Simulation summary

In-substituted Si3Ge (P-4m2, 12.5% of the Ge sublattice, dopant concentration 1.5×10²¹ cm⁻³), ordered alloy, periodically repeated neutral dopants, lattice constants fixed at the undoped r2SCAN values, no SOC
functional: LAK on r2SCAN geometries
remark: not checked against measurements
scattering potential of the dopant for valence band holes (product of cell volume and r.m.s. matrix element, wave vector change 0.81 Å⁻¹, 0.34 eV from the band edge): 160 eV Å³

Ge-doped GaAs (F-43m, 6.25% of As sites substituted, 1.4×10²¹ cm⁻³), periodic dopants in charge state q = 0, undoped lattice parameters from r2SCAN, w/o SOC
functional: HSE06 on r2SCAN geometries
remark: not checked against measurements
scattering potential of the dopant for valence band holes (product of cell volume and r.m.s. matrix element, wave vector change 0.78 Å⁻¹, 0.29 eV from the band edge): 110 eV Å³

Cd-doped InAs (F-43m, 2.8×10²⁰ cm⁻³, 1.56% of In sites substituted), without spin-orbit coupling, r2SCAN+rVV10 cell size and shape kept as before doping, periodically spaced neutral dopants
functional: r2SCAN
remark: not checked against measurements
scattering potential of the dopant for valence band holes (product of cell volume and r.m.s. matrix element, wave vector change 0.45 Å⁻¹, 0.17 eV from the band edge): 52 eV Å³

heavily indium-doped 3C-SiC (F-43m, doping concentration 3.0×10²¹ cm⁻³, 6.25% Si-site substitution), periodic dopants in charge state q = 0, undoped lattice parameters from r2SCAN, w/o SOC
functional: TASK on r2SCAN geometries
remark: not checked against measurements
scattering potential of the dopant for valence band holes (product of cell volume and r.m.s. matrix element, wave vector change 1.02 Å⁻¹, 0.17 eV from the band edge): 79 eV Å³

SiGe (F-43m) with Al on 3.7% of the Si sites (8.7×10²⁰ cm⁻³), ordered alloy, periodic array of neutral dopants, at the undoped r2SCAN lattice, no spin-orbit coupling
functional: TASK on r2SCAN geometries
remark: not checked against measurements
scattering potential of the dopant for valence band holes (product of cell volume and r.m.s. matrix element, wave vector change 0.65 Å⁻¹, 0.43 eV from the band edge): 43 eV Å³

2H-WS2 (space group P63/mmc) with P replacing 2.08% of the S atoms (7.7×10²⁰ cm⁻³), layered bulk, periodic dopants (q = 0), undoped r2SCAN+rVV10 cell, w/o SOC
functional: HSE06 on r2SCAN+rVV10 geometries
remark: not checked against measurements
scattering potential of the dopant for valence band holes (product of cell volume and r.m.s. matrix element, wave vector change 0.66 Å⁻¹, 0.67 eV from the band edge): 120 eV Å³

Al-doped Si3Ge (P-4m2, 0.694% of Si sites substituted, 2.5×10²⁰ cm⁻³), ordered alloy, periodic array of neutral dopants, site beside 2 Si and 2 Ge, at the undoped r2SCAN lattice, site symmetry mm2, no spin-orbit coupling
functional: LAK on r2SCAN geometries
remark: not checked against measurements; another form is close in energy, and other methods may prefer it
scattering potential of the dopant for valence band holes (product of cell volume and r.m.s. matrix element, wave vector change 0.40 Å⁻¹, 0.08 eV from the band edge): 220 eV Å³

B-doped Si3Ge (P-4m2, 0.694% of Si sites substituted, 2.5×10²⁰ cm⁻³), ordered alloy, periodic array of neutral dopants, site beside 4 Si, at the undoped r2SCAN lattice, site symmetry -42m, no spin-orbit coupling
functional: TASK on r2SCAN geometries
remark: not checked against measurements; another form is close in energy, and other methods may prefer it
scattering potential of the dopant for valence band holes (product of cell volume and r.m.s. matrix element, wave vector change 0.40 Å⁻¹, 0.08 eV from the band edge): 99 eV Å³

Cd-doped InAs (F-43m, 5.6×10²⁰ cm⁻³, 3.12% of In sites substituted), without spin-orbit coupling, r2SCAN+rVV10 cell size and shape kept as before doping, periodically spaced neutral dopants
functional: TASK on r2SCAN geometries
remark: not checked against measurements
scattering potential of the dopant for valence band holes (product of cell volume and r.m.s. matrix element, wave vector change 0.52 Å⁻¹, 0.24 eV from the band edge): 54 eV Å³

Ge (Fd-3m) with Ga on 1.56% of the Ge sites (6.8×10²⁰ cm⁻³), periodic array of neutral dopants, at the undoped r2SCAN lattice, no spin-orbit coupling, conduction band edge taken at L
functional: LAK on r2SCAN geometries
remark: not checked against measurements
scattering potential of the dopant for valence band holes (product of cell volume and r.m.s. matrix element, wave vector change 0.55 Å⁻¹, 0.38 eV from the band edge): 52 eV Å³

SiGe (F-43m) with Ga on 3.12% of the Si sites (7.3×10²⁰ cm⁻³), ordered alloy, periodic array of neutral dopants, at the undoped r2SCAN lattice, no spin-orbit coupling
functional: HSE06 on r2SCAN geometries
remark: not checked against measurements
scattering potential of the dopant for valence band holes (product of cell volume and r.m.s. matrix element, wave vector change 0.57 Å⁻¹, 0.34 eV from the band edge): 70 eV Å³

Zn-doped InAs (F-43m, 6.25% of In sites substituted, 1.1×10²¹ cm⁻³), without spin-orbit coupling, r2SCAN+rVV10 cell size and shape kept as before doping, periodically spaced neutral dopants
functional: HSE06 on r2SCAN geometries
remark: not checked against measurements
scattering potential of the dopant for valence band holes (product of cell volume and r.m.s. matrix element, wave vector change 0.73 Å⁻¹, 0.26 eV from the band edge): 35 eV Å³

heavily Zn-doped GaN (P6₃mc) at a doping level of 9.2×10²⁰ cm⁻³ (2.08% of Ga replaced), periodic dopants in charge state q = 0, undoped lattice parameters from r2SCAN, w/o SOC
functional: r2SCAN
remark: not checked against measurements
scattering potential of the dopant for valence band holes (product of cell volume and r.m.s. matrix element, wave vector change 0.61 Å⁻¹, 0.17 eV from the band edge): 57 eV Å³

Tl-doped SiGe (F-43m, 7.3×10²⁰ cm⁻³, 3.12% of Ge sites substituted), ordered alloy, periodically repeated neutral dopants, lattice constants fixed at the undoped r2SCAN values, no SOC
functional: LAK on r2SCAN geometries
remark: not checked against measurements
scattering potential of the dopant for valence band holes (product of cell volume and r.m.s. matrix element, wave vector change 0.57 Å⁻¹, 0.34 eV from the band edge): 140 eV Å³

Ga-doped Si3Ge (P-4m2, 3.12% of Ge sites substituted, 3.8×10²⁰ cm⁻³), ordered alloy, periodically repeated neutral dopants, lattice constants fixed at the undoped r2SCAN values, no SOC
functional: TASK on r2SCAN geometries
remark: not checked against measurements
scattering potential of the dopant for valence band holes (product of cell volume and r.m.s. matrix element, wave vector change 0.49 Å⁻¹, 0.25 eV from the band edge): 30 eV Å³

Ge (Fd-3m) with Tl on 0.781% of the Ge sites (3.4×10²⁰ cm⁻³), periodic array of neutral dopants, at the undoped r2SCAN lattice, no spin-orbit coupling, conduction band edge taken at L
functional: r2SCAN
remark: not checked against measurements
scattering potential of the dopant for valence band holes (product of cell volume and r.m.s. matrix element, wave vector change 0.48 Å⁻¹, 0.28 eV from the band edge): 100 eV Å³

diamond (Fd-3m) with B on 1.56% of the C sites (2.8×10²¹ cm⁻³), periodic array of neutral dopants, at the undoped r2SCAN lattice, no spin-orbit coupling
functional: TASK on r2SCAN geometries
remark: not checked against measurements
scattering potential of the dopant for valence band holes (product of cell volume and r.m.s. matrix element, wave vector change 0.88 Å⁻¹, 0.72 eV from the band edge): 3 eV Å³

C-doped InAs (F-43m, 6.25% of As sites substituted, 1.1×10²¹ cm⁻³), without spin-orbit coupling, r2SCAN+rVV10 cell size and shape kept as before doping, periodically spaced neutral dopants
functional: HSE06 on r2SCAN geometries
remark: not checked against measurements
scattering potential of the dopant for valence band holes (product of cell volume and r.m.s. matrix element, wave vector change 0.73 Å⁻¹, 0.26 eV from the band edge): 29 eV Å³

Cd-doped InAs (F-43m, 6.25% of In sites substituted, 1.1×10²¹ cm⁻³), without spin-orbit coupling, r2SCAN+rVV10 cell size and shape kept as before doping, periodically spaced neutral dopants
functional: HSE06 on r2SCAN geometries
remark: not checked against measurements
scattering potential of the dopant for valence band holes (product of cell volume and r.m.s. matrix element, wave vector change 0.73 Å⁻¹, 0.26 eV from the band edge): 68 eV Å³

Al-doped SiGe (F-43m, 2.2×10²⁰ cm⁻³, 0.926% of Si sites substituted), ordered alloy, periodically repeated neutral dopants, lattice constants fixed at the undoped r2SCAN values, no SOC
functional: TASK on r2SCAN geometries
remark: not checked against measurements
scattering potential of the dopant for valence band holes (product of cell volume and r.m.s. matrix element, wave vector change 0.38 Å⁻¹, 0.14 eV from the band edge): 93 eV Å³

heavily gallium-doped silicon (Fd-3m, 3.12% of sites substituted, 1.5×10²¹ cm⁻³), periodic dopants in charge state q = 0, undoped lattice parameters from r2SCAN, w/o SOC
functional: TASK on r2SCAN geometries
remark: not checked against measurements
scattering potential of the dopant for valence band holes (product of cell volume and r.m.s. matrix element, wave vector change 0.82 Å⁻¹, 0.32 eV from the band edge): 110 eV Å³

4H-SiC (P63mc) doped with gallium to 1.3×10²¹ cm⁻³ (2.78% of the silicon sites), ordered neutral h-site dopants, 4 C neighbors, undoped-host lattice (r2SCAN), site sym. 3m, w/o SOC
functional: HSE06 on r2SCAN geometries
remark: not checked against measurements; another form is close in energy, and other methods may prefer it
scattering potential of the dopant for valence band holes (product of cell volume and r.m.s. matrix element, wave vector change 0.79 Å⁻¹, 0.27 eV from the band edge): 110 eV Å³

GaN (P63mc) with Mg on 2.08% of the Ga sites (9.2×10²⁰ cm⁻³), periodic array of neutral dopants, at the undoped r2SCAN lattice, no spin-orbit coupling
functional: LAK on r2SCAN geometries
remark: not checked against measurements
scattering potential of the dopant for valence band holes (product of cell volume and r.m.s. matrix element, wave vector change 0.61 Å⁻¹, 0.17 eV from the band edge): 30 eV Å³

2H-MoS2 (space group P63/mmc) with Nb replacing 2% of the Mo atoms (3.7×10²⁰ cm⁻³), layered bulk, periodic dopants (q = 0), undoped r2SCAN+rVV10 cell, w/o SOC
functional: TASK on r2SCAN+rVV10 geometries
remark: not checked against measurements
scattering potential of the dopant for valence band holes (product of cell volume and r.m.s. matrix element, wave vector change 0.46 Å⁻¹, 0.31 eV from the band edge): 110 eV Å³